Calculations on the gas-phase dissociative ionization e⁻ + Co(MeCp)(chd) → Co(MeCp)⁺ + chd + 2 e⁻ (chd: 1,3-cyclohexadiene) with ωB97M-V//ωB97X-D3(BJ) (remark: not checked against measurements; the double hybrid and the other functionals disagree) yield a minimum energy thermochemically required for the reaction at 0 K of 8.89 eV.
Calculations on the gas-phase ion-pair formation e⁻ + AsMe2(OtBu) → AsMe(OtBu)⁺ + CH3⁻ + e⁻ with B2GP-PLYP-D3(BJ)//ωB97X-D3(BJ) (remark: not checked against measurements) yield a minimum energy thermochemically required for the reaction at 0 K of 9.61 eV.
With CCSD(T)//ωB97X-D3(BJ), we obtain for the gas-phase dissociative electron attachment e⁻ + Cu(allyl)2 → Cu(allyl)⁻ + allyl (remark: not checked against measurements) a minimum energy thermochemically required for the reaction at 0 K of 1.06 eV.
Calculations on the gas-phase dissociative ionization e⁻ + Ru(CO)(PMe3) → Ru(PMe3)⁺ + CO + 2 e⁻ with CCSD(T)//ωB97X-D3(BJ) (remark: not checked against measurements; a large triples correction; a ground state's spin is unsure) yield a minimum energy thermochemically required for the reaction at 0 K of 8.12 eV.
Calculations on the dissociative (e,2e) ionization of gas-phase Cr(C2H4)(CO)4 to C2H4⁺ and neutral Cr(CO)4 with B2GP-PLYP-D3(BJ)//ωB97X-D3(BJ) (remark: not checked against measurements) yield a minimum energy thermochemically required for the reaction at 0 K of 11.86 eV.
With B2GP-PLYP-D3(BJ)//ωB97X-D3(BJ), we obtain for the gas-phase dissociative ionization e⁻ + Ni(CO)2(NCMe) → Ni(CO)2 + MeCN⁺ + 2 e⁻ (NCMe: acetonitrile) (remark: not checked against measurements) a minimum energy thermochemically required for the reaction at 0 K of 13.20 eV.
With ωB97M-V//ωB97X-D3(BJ), we obtain for the gas-phase dissociative ionization e⁻ + Cr(CO)4(NCMe) → Cr(CO)3(NCMe) + CO⁺ + 2 e⁻ (NCMe: acetonitrile) (remark: not checked against measurements) a minimum energy thermochemically required for the reaction at 0 K of 15.38 eV.
With CCSD(T)//ωB97X-D3(BJ), we obtain for the gas-phase dissociative electron attachment e⁻ + FeCpH(CO) → FeH(CO)⁻ + Cp (remark: not checked against measurements; some of this molecule's thresholds have a large triples correction) a minimum energy thermochemically required for the reaction at 0 K of 2.48 eV.
Calculations on the gas-phase dissociative electron attachment e⁻ + MgCpPh → MgPh + Cp⁻ with r2SCAN-D4//ωB97X-D3(BJ) (remark: not checked against measurements) yield a minimum energy thermochemically required for the reaction at 0 K of 1.77 eV.
With r2SCAN-D4//ωB97X-D3(BJ), we obtain for the gas-phase dissociative ionization e⁻ + VPhCl3 → VPhCl2 + Cl⁺ + 2 e⁻ (remark: not checked against measurements) a minimum energy thermochemically required for the reaction at 0 K of 16.77 eV.
With CCSD(T)//ωB97X-D3(BJ), we obtain for the gas-phase dissociative ionization e⁻ + MgCl(NHtBu) → MgCl⁺ + NHtBu + 2 e⁻ (remark: not checked against measurements) a minimum energy thermochemically required for the reaction at 0 K of 11.09 eV.
With B2GP-PLYP-D3(BJ)//ωB97X-D3(BJ), we obtain for the gas-phase dissociative ionization e⁻ + MgCp(SiH3) → Mg(SiH3)⁺ + Cp + 2 e⁻ (remark: not checked against measurements) a minimum energy thermochemically required for the reaction at 0 K of 10.08 eV.